{"formula": "non-crystalline Al2O3 carrying 7.2 OH per nm² of surface", "case": "C atom (bonded to 2 O and C) of intact adsorbed EtCOOH, surface coverage 0.90 nm⁻²", "xc": "HSE06 ΔSCF on r2SCAN+rVV10 geometries", "remark": "not checked against measurements; one small patch, and a learned potential made the glass; the surface is metastable, as it has a lower form; less sure, as electrons probably drifted into a level that the hole pulls down", "core-level C 1s binding-energy shift (relative to C bonded to 2 O and C in gaseous EtCOOH) [eV]": 0.05}
{"formula": "molybdenum cobalt boride Mo3CoB3", "sg": "Cmcm", "case": "r²SCAN geometry, a < b < c setting", "xc": "r2SCAN with spin–orbit coupling", "ballistic conductance per unit area across the (111) plane [×10¹⁵ S/m²]": 0.472}
{"formula": "zinc blende silicon carbide", "case": "carbon self-interstitial (C_i), ground-state configuration in each charge state", "xc": "DD-r2SCAN", "remark": "not checked against measurements", "lowest eigenvalue of the elastic dipole tensor in charge state +1, with the Fermi level at the VBM (positive for lattice expansion) [eV]": 8.7, "P_2 (principal elastic dipole components ordered P_1 ≤ P_2 ≤ P_3, positive = expansive), q = +1, E_F = E_VBM [eV]": 18.7, "P_max(q = +1, E_F = E_VBM), largest eigenvalue of the elastic dipole tensor (positive = expansion) [eV]": 24.7}
{"formula": "amorphous InGaZnO4", "case": "Zn atom (bonded to 3 O and 1 H; to 4 O without the defect; 1.88 Å from the defect) at an O vacancy holding one H (charge +1; as H on metal; the missing O was bonded to 1 In, 2 Ga and 1 Zn; nearest metals Ga at 1.9 Å, Zn at 2.1 Å, In at 2.3 Å, Ga at 2.5 Å and Ga at 2.9 Å)", "xc": "HSE06 on r2SCAN geometries", "remark": "such values missed their lab check; a learned potential made the glass", "⁶⁷Zn quadrupolar coupling constant C_Q [MHz]": 31.0}
{"formula": "dissociation of adsorbed CHC into C2* and H* on Si-terminated C54 TiSi2(111)", "xc": "harmonic transition-state theory on RPBE//rev-vdW-DF2", "remark": "the surface itself rearranges", "log10 k_f(200 °C) in s⁻¹": -0.2, "log10 k_f(300 °C) in s⁻¹": 2.2, "log10 k_f(400 °C) in s⁻¹": 3.9, "log₁₀(k_−1/s⁻¹), reverse step, per site with θ = 1 for each reacting adsorbate, T = 300 °C": 5.2}
{"formula": "hexagonal lanthana", "case": "interstitial indium diffusion, path: the lowest for long-range travel within one plane, charge +1", "xc": "r2SCAN", "remark": "a rival form or path lies close; not checked against measurements", "E_m(ΔV/V_0 = -1.5%, hydrostatic strain) [eV]": 1.016, "E_m(ΔV/V_0 = +1.5%, hydrostatic strain) [eV]": 0.583, "activation energy for migration under -2% biaxial strain in the (001) plane [eV]": 0.429, "activation energy for migration under +2% biaxial strain in the (001) plane [eV]": 1.161, "lowest migration barrier over all orientations with uniaxial stress along [100] giving -1% strain [eV]": 0.689, "lowest migration barrier over all orientations with uniaxial stress along [100] giving +1% strain [eV]": 0.820}
{"formula": "perovskite CaTiO3:Al,Ta (1 Al_Ti + 1 Ta_Ti per 8 f.u.)", "case": "stress-free P-1 structure, most stable ordering found, pseudocubic frame with a ≤ b ≤ c", "xc": "PBEsol on r2SCAN+rVV10 geometries", "remark": "not checked against measurements", "average Born effective charge of Al along the a axis [e]": 3.92, "mean Born charge of aluminum in the b direction [e]": 3.88, "mean cc component of the Born effective charge tensor of Al [e]": 3.93, "average Born effective charge of Ta along the a axis [e]": 7.70, "mean Born charge of tantalum in the b direction [e]": 7.64, "mean cc component of the Born effective charge tensor of Ta [e]": 7.81}
{"formula": "normal Al-O bond near the interface of a-Al2O3 on a-InGa3Zn2O8", "case": "0.1 Å into the amorphous InGa3Zn2O8 from interface 1, total charge 0, reaction: among the atoms of Al-O + H2, a step that breaks In-O and H-H and forms In-H, Zn-O and O-H", "xc": "r2SCAN", "remark": "one path at one site in one model; a more direct path may be much lower; only H's modes are counted; not checked against measurements", "zero-point vibrational energy (ZPVE) correction to the forward barrier height, with H [eV]": -0.101, "ZPE correction to the forward barrier (D) [eV]": -0.071, "ΔE_ZPE,rev (H) [eV]": -0.093, "zero-point contribution to the barrier of the back reaction with deuterium [eV]": -0.066, "reaction ZPE change, products minus reactants, with ¹H [eV]": -0.008, "zero-point energy correction to the reaction energy, with deuterium [eV]": -0.006}